Simulation summary

When the (10-10) facet of NaLaTe₂ in #166 (7.9 Å thick film) is calculated with r2SCAN meta-GGA, the average nearest-neighbor distance ⟨dNN⟩ is 3.091 Å, the slab thickness between the outermost nuclei is 7.073 Å and the shortest interatomic distance is 3.017 Å.
When a free-standing 2D crystal of BiSbSTe₂ in #160 (1 layer thick) is calculated with PBE+D3(BJ), the average nearest-neighbor distance ⟨dNN⟩ is 2.925 Å, the out-of-plane distance between the outermost atoms is 7.234 Å and the lattice constant a is 4.184 Å.
When the (11-20) facet of Nb₄C₃ in #160 (4.7 Å thick film) is calculated with GGA-PBEsol, the average nearest-neighbor distance ⟨dNN⟩ is 2.065 Å, the slab thickness between the outermost nuclei is 3.063 Å and the shortest interatomic distance is 2.004 Å.
When the (10-10) surface of Ni2In3 in P-3m1 (7.5 Å film) is calculated with GGA-PBEsol, the average nearest-neighbor distance ⟨dNN⟩ is 2.534 Å, the slab thickness between the outermost nuclei is 6.266 Å and the shortest interatomic distance is 2.457 Å.
When the (010) facet of ordered Ta₀.₅Nb₀.₅ in #65 (7.0 Å thick film) is calculated with GGA-PBEsol, the average nearest-neighbor distance ⟨dNN⟩ is 2.785 Å, the slab thickness between the outermost nuclei is 4.515 Å and the shortest interatomic distance is 2.783 Å.
We ran DFT-LDA on the (110) facet of CuCoAl₂ in #123 (4.0 Å thick film) and found that its average nearest-neighbor distance ⟨dNN⟩ is 2.447 Å, its slab thickness between the outermost nuclei is 2.065 Å and its shortest interatomic distance is 2.417 Å.
When the (11-20) facet of YNaOS in #156 (6.4 Å thick film) is calculated with GGA-PBEsol, the average nearest-neighbor distance ⟨dNN⟩ is 2.183 Å, the slab thickness between the outermost nuclei is 4.468 Å and the shortest interatomic distance is 1.892 Å.
When a thin (100)-oriented layer of LaCoSi (approximately 8 Å thick, indexed in the ordered unit cell, with Pb on the outermost Si sites) is calculated with GGA-PBE, the average nearest-neighbor distance ⟨dNN⟩ is 2.528 Å, the out-of-plane distance between the outermost atoms is 7.179 Å and the nearest-neighbor distance between a substituted site and the rest of the film is 2.639 Å.
When a sheet of ZrTaSnS6 in Cm (1 layer) is calculated with PBE+D3(BJ), the average nearest-neighbor distance ⟨dNN⟩ is 2.504 Å, the out-of-plane distance between the outermost atoms is 3.022 Å, the lattice constant a is 3.545 Å and the unit-cell parameter b is 18.95 Å.
We ran PBE+D3(BJ) on a sheet of In2SbBi in P4mm (2 layers) and found that its average nearest-neighbor distance ⟨dNN⟩ is 3.046 Å, its out-of-plane distance between the outermost atoms is 28.09 Å and its average layer spacing d_avg is 14.66 Å.
We ran GGA-PBEsol on the (010) surface of TiSi in Cmmm (4.1 Å film) and found that its average nearest-neighbor distance ⟨dNN⟩ is 2.603 Å, its slab thickness between the outermost nuclei is 2.076 Å and its shortest interatomic distance is 2.581 Å.
When the (100) facet of IrPtGeSi in #31 (3.6 Å thick film) is calculated with r2SCAN meta-GGA, the average nearest-neighbor distance ⟨dNN⟩ is 2.373 Å, the slab thickness between the outermost nuclei is 2.956 Å and the shortest interatomic distance is 2.322 Å.
When the (100) facet of TiNiGe in #62 (9.3 Å thick film) is calculated with GGA-PBEsol, the average nearest-neighbor distance ⟨dNN⟩ is 2.357 Å, the slab thickness between the outermost nuclei is 8.357 Å and the shortest interatomic distance is 2.263 Å.
When a sheet of InS in R3m (4 layers) is calculated with PBE+D3(BJ), the average nearest-neighbor distance ⟨dNN⟩ is 2.536 Å, the out-of-plane distance between the outermost atoms is 29.22 Å and the average layer spacing d_avg is 8.015 Å.
We ran r2SCAN meta-GGA on the (010) facet of ordered ThSi₀.₅Ge₀.₅ in #26 (17.6 Å thick film) and found that its average nearest-neighbor distance ⟨dNN⟩ is 2.893 Å, its slab thickness between the outermost nuclei is 16.20 Å and its shortest interatomic distance is 2.642 Å.
When the (001) facet of bunsenite (NiO) (4.2 Å thick film) is calculated with GGA-PBE (remark: not the ground state; doubtful), the average nearest-neighbor distance ⟨dNN⟩ is 2.061 Å and the shortest interatomic distance is 2.061 Å.
We ran GGA-PBE on the (11-20) surface of PbGe2C in P-6m2 (5.9 Å film) and found that its average nearest-neighbor distance ⟨dNN⟩ is 2.141 Å, its slab thickness between the outermost nuclei is 5.141 Å and its shortest interatomic distance is 1.895 Å.
We ran GGA-PBE on the (10-11) facet of AuAg₂ in #164 (9.6 Å thick film) and found that its average nearest-neighbor distance ⟨dNN⟩ is 2.896 Å, its slab thickness between the outermost nuclei is 7.202 Å and its shortest interatomic distance is 2.867 Å.
When the (110) surface of Heusler MnNi2Ge in Fm-3m (4.0 Å film) is calculated with GGA-PBEsol, the average nearest-neighbor distance ⟨dNN⟩ is 2.425 Å, the slab thickness between the outermost nuclei is 2.468 Å and the shortest interatomic distance is 2.416 Å.
When the (001) facet of β-Li₂SO₄ in #14 (8.0 Å thick film) is calculated with GGA-PBE, the average nearest-neighbor distance ⟨dNN⟩ is 1.609 Å, the slab thickness between the outermost nuclei is 7.229 Å and the shortest interatomic distance is 1.471 Å.
We ran GGA-PBEsol on a thin (111)-oriented layer of MgAg₃ (~7 Å thick, outermost Mg replaced by Cd) and found that its average nearest-neighbor distance ⟨dNN⟩ is 2.877 Å, its out-of-plane distance between the outermost atoms is 5.099 Å and its nearest-neighbor distance between a substituted site and the rest of the film is 2.892 Å.
We ran GGA-PBEsol on a (10-10) film of MgO (about 12 Å thick, with Ni for the outermost Mg) and found that its average nearest-neighbor distance ⟨dNN⟩ is 1.946 Å, its out-of-plane distance between the outermost atoms is 9.697 Å and its nearest-neighbor distance between a substituted site and the rest of the film is 1.845 Å.
When a free-standing 2D crystal of Ge₂BiSb₃Te₈ in #6 (1 layer thick) is calculated with rev-vdW-DF2, the average nearest-neighbor distance ⟨dNN⟩ is 2.975 Å, the out-of-plane distance between the outermost atoms is 11.21 Å, the lattice constant a is 4.256 Å and the unit-cell parameter b is 7.373 Å.
When the (11-20) facet of Hg₃SeTe₂ in #156 (6.8 Å thick film) is calculated with GGA-PBEsol, the average nearest-neighbor distance ⟨dNN⟩ is 2.699 Å, the slab thickness between the outermost nuclei is 5.040 Å and the shortest interatomic distance is 2.604 Å.
We ran r2SCAN meta-GGA on the (11-20) facet of GaAlBAs₃ in #156 (5.8 Å thick film) and found that its average nearest-neighbor distance ⟨dNN⟩ is 2.205 Å, its slab thickness between the outermost nuclei is 4.591 Å and its shortest interatomic distance is 1.802 Å.
When the (001) facet of CdSb in #61 (12.8 Å thick film) is calculated with GGA-PBEsol, the average nearest-neighbor distance ⟨dNN⟩ is 2.779 Å, the slab thickness between the outermost nuclei is 10.72 Å and the shortest interatomic distance is 2.749 Å.
When the (11-20) facet of Li₂NbBiO₆ in #148 (5.2 Å thick film) is calculated with GGA-PBEsol, the average nearest-neighbor distance ⟨dNN⟩ is 1.938 Å, the slab thickness between the outermost nuclei is 4.716 Å and the shortest interatomic distance is 1.759 Å.
When the (0001) facet of beta-Sn₃N₄ (6.9 Å thick film) is calculated with GGA-PBEsol (remark: doubtful: the cells may differ in a second way, such as a distortion that only some of them made, so their differences needn't come from the stated change), the average nearest-neighbor distance ⟨dNN⟩ is 2.063 Å, the slab thickness between the outermost nuclei is 7.353 Å and the shortest interatomic distance is 2.047 Å.
When the (100) facet of stishovite (SiO₂) in #136 (6.3 Å thick film) is calculated with GGA-PBEsol, the average nearest-neighbor distance ⟨dNN⟩ is 1.728 Å, the slab thickness between the outermost nuclei is 5.979 Å and the shortest interatomic distance is 1.692 Å.
We ran GGA-PBEsol on the (110) surface of θ-Al2O3 in C2/m (8.5 Å film) and found that its average nearest-neighbor distance ⟨dNN⟩ is 1.767 Å, its slab thickness between the outermost nuclei is 7.839 Å and its shortest interatomic distance is 1.726 Å.
When the (101) surface of CuBi2 in I4/mcm (4.4 Å film) is calculated with GGA-PBEsol, the average nearest-neighbor distance ⟨dNN⟩ is 2.605 Å, the slab thickness between the outermost nuclei is 3.043 Å and the shortest interatomic distance is 2.449 Å.
When the (110) facet of ordered Ge₀.₅Si₀.₅O₂ in #109 (6.5 Å thick film) is calculated with GGA-PBEsol, the average nearest-neighbor distance ⟨dNN⟩ is 1.764 Å, the slab thickness between the outermost nuclei is 6.188 Å and the shortest interatomic distance is 1.704 Å.